HISS predicts that monoclinic C5Ta3V2 [#12] has a density of electronic states g(E) within roughly 0.4 eV on either side of the Fermi level of 0.189 states/eV per atom. r²SCAN gives indium replacing aluminum (In_Al) in orthorhombic AlSi2Ta5 [#69] (1/4 substitution) a density of electronic states g(E) within roughly 0.4 eV on either side of the Fermi level of 0.266 states/eV per atom. r2SCAN+SOC predicts that copper replacing silver (Cu_Ag) in tetragonal Ag2Mo5 [#139] (1/10 substitution) has a density of electronic states g(E) within roughly 0.4 eV on either side of the Fermi level of 0.702 states/eV per atom. GGA-PBEsol predicts that monoclinic AlB2MoNi [#12] has a density of electronic states g(E) within roughly 0.4 eV on either side of the Fermi level of 0.375 states/eV per atom. GGA-PBEsol predicts that a neutral Hf vacancy in Hf6N2O [P-31m] (27-atom cell) has a density of electronic states g(E) within roughly 0.4 eV on either side of the Fermi level of 0.647 states/eV per atom. GGA-PBEsol predicts that rhombohedral AuPd2Si4 [#166] has a density of electronic states g(E) within roughly 0.4 eV on either side of the Fermi level of 0.305 states/eV per atom. When NiFe2O4 (Fd-3m) is measured, the ordered moment is 4.73 μB (for Fe, octahedral site, neutron diffraction). GGA-PBEsol gives inverse spinel NiFe2O4 [Imma] (remark: doubtful) a density of electronic states g(E) within roughly 0.4 eV on either side of the Fermi level of 0.556 states/eV per atom, an electron spin polarization in an energy window around E_F of -80.49 % and a highest spin magnetic moment among all atomic sites of 3.221 Bohr magnetons. r²SCAN gives a neutral N interstitial in Sr8PtBi5 [I-4] (28-atom cell) a density of electronic states g(E) within roughly 0.4 eV on either side of the Fermi level of 0.192 states/eV per atom. r2SCAN+SOC gives Ta substituting for Ti in L12 TiPt3 [Pm-3m] (1 in 8) a density of electronic states g(E) within roughly 0.4 eV on either side of the Fermi level of 0.834 states/eV per atom. BLYP gives RuWNiCuAl4 [Fmm2] a density of electronic states g(E) within roughly 0.4 eV on either side of the Fermi level of 0.354 states/eV per atom. vdW-DF-C09 predicts that monoclinic LaSi [#11] has a density of electronic states g(E) within roughly 0.4 eV on either side of the Fermi level of 0.810 states/eV per atom. rev-vdW-DF2 gives a neutral vacant platinum site (Va_Pt) (site 2 of 4) in trigonal HfPt4Se9Te [#156] (supercell size: 45 atoms) a density of electronic states g(E) within roughly 0.4 eV on either side of the Fermi level of 0.302 states/eV per atom. Experiment gives CoNi (Fm-3m) an ordered moment of 1.8 μB (for Co, neutron diffraction). r²SCAN gives CoNi [P-6m2] a density of electronic states g(E) within roughly 0.4 eV on either side of the Fermi level of 0.959 states/eV per atom, an electron spin polarization in an energy window around E_F of -73.58 % and a highest spin magnetic moment among all atomic sites of 1.907 Bohr magnetons. HSE12s gives a neutral Sc-on-Ir antisite in Sc3Ir2Cu [P4/mmm] (24-atom cell) a density of electronic states g(E) within roughly 0.4 eV on either side of the Fermi level of 0.400 states/eV per atom. r2SCAN+SOC gives carbon replacing nitrogen (C_N) in hexagonal GaHf3N2 [#194] (1/16 substitution) a density of electronic states g(E) within roughly 0.4 eV on either side of the Fermi level of 0.361 states/eV per atom. GGA-PBEsol predicts that Hf4CN2 [I-4m2] has a density of electronic states g(E) within roughly 0.4 eV on either side of the Fermi level of 0.480 states/eV per atom. DFT-LDA predicts that a neutral indium-on-yttrium antisite (In_Y) in tetragonal CoIn5Y [#123] (supercell size: 28 atoms) has a density of electronic states g(E) within roughly 0.4 eV on either side of the Fermi level of 0.488 states/eV per atom. AM05 predicts that neutral carbon in an interstitial position (C_i) in monoclinic IrNi4Pd3Si8 [#8] (supercell size: 32 atoms) has a density of electronic states g(E) within roughly 0.4 eV on either side of the Fermi level of 0.309 states/eV per atom. rVV10 predicts that a neutral Sn interstitial in TiSn2TaSe8 [C2/m] (24-atom cell) has a density of electronic states g(E) within roughly 0.4 eV on either side of the Fermi level of 0.452 states/eV per atom. BEEF-vdW gives lead replacing nickel (Pb_Ni) in γ′-AlNi3 [#221] (1/24 substitution) a density of electronic states g(E) within roughly 0.4 eV on either side of the Fermi level of 0.946 states/eV per atom, an electron spin polarization in an energy window around E_F of -13.91 %, a total spin moment m_s of the cell of 2.298 Bohr magnetons and a highest spin magnetic moment among all atomic sites of 0.209 Bohr magnetons. mBEEF predicts that trigonal As2HfMn [#164] has a density of electronic states g(E) within roughly 0.4 eV on either side of the Fermi level of 0.349 states/eV per atom, an electron spin polarization in an energy window around E_F of -9.36 % and a highest spin magnetic moment among all atomic sites of 3.801 Bohr magnetons. rVV10 predicts that hexagonal Al3OsU2 [#194] has a density of electronic states g(E) within roughly 0.4 eV on either side of the Fermi level of 1.624 states/eV per atom, an electron spin polarization in an energy window around E_F of 49.99 % and a highest spin magnetic moment among all atomic sites of 2.082 Bohr magnetons. MS-PBEl predicts that gold replacing palladium (Au_Pd) (site 1 of 2) in D022 NbPd3 (1/27 substitution) has a density of electronic states g(E) within roughly 0.4 eV on either side of the Fermi level of 0.478 states/eV per atom. HSE predicts that manganese replacing magnesium (Mn_Mg) in hexagonal AuGa3Mg3Pd2 [#189] (1/9 substitution) has a density of electronic states g(E) within roughly 0.4 eV on either side of the Fermi level of 0.256 states/eV per atom, an electron spin polarization in an energy window around E_F of -0.40 %, a total spin moment m_s of the cell of 4.538 Bohr magnetons and a highest spin magnetic moment among all atomic sites of 4.507 Bohr magnetons. GFN1-xTB (tight binding) gives tellurium replacing sulfur (Te_S) in NiAs-type NbS [#194] (1/18 substitution) a density of electronic states g(E) within roughly 0.4 eV on either side of the Fermi level of 1.795 states/eV per atom. r²SCAN gives a neutral germanium-on-cobalt antisite (Ge_Co) in tetragonal CaCoCuGe2 [#119] (supercell size: 25 atoms) a density of electronic states g(E) within roughly 0.4 eV on either side of the Fermi level of 0.389 states/eV per atom, an electron spin polarization in an energy window around E_F of -15.89 % and a highest spin magnetic moment among all atomic sites of 1.230 Bohr magnetons. v2-sregTM gives alpha-Co2Si a density of electronic states g(E) within roughly 0.4 eV on either side of the Fermi level of 0.758 states/eV per atom, an electron spin polarization in an energy window around E_F of -7.07 % and a highest spin magnetic moment among all atomic sites of 0.742 Bohr magnetons. HSE12s predicts that a neutral hafnium-on-selenium antisite (Hf_Se) (site 3 of 5) in trigonal Hf4Se10Ta [#164] (supercell size: 45 atoms) has a density of electronic states g(E) within roughly 0.4 eV on either side of the Fermi level of 0.337 states/eV per atom. rVV10 gives phosphorus replacing selenium (P_Se) (site 3 of 3) in triclinic Cl6ISe6W [#2] (1/12 substitution) a density of electronic states g(E) within roughly 0.4 eV on either side of the Fermi level of 0.543 states/eV per atom. r2SCAN+SOC gives a neutral vacant germanium site (Va_Ge) (4-fold site) in tetragonal Ge3La2Rh4Si [#115] (supercell size: 40 atoms) a density of electronic states g(E) within roughly 0.4 eV on either side of the Fermi level of 0.553 states/eV per atom. GGA-PBEsol predicts that a neutral vacant gallium site (Va_Ga) in monoclinic Ca2Cu4Ga2La [#12] (supercell size: 27 atoms) has a density of electronic states g(E) within roughly 0.4 eV on either side of the Fermi level of 0.607 states/eV per atom. GGA-PBEsol predicts that triclinic RuSi11Ti6 [#1] (intermediate pair configuration) has a density of electronic states g(E) within roughly 0.4 eV on either side of the Fermi level of 0.483 states/eV per atom and an E_int of the pair (< 0 for attraction) of -0.595 eV.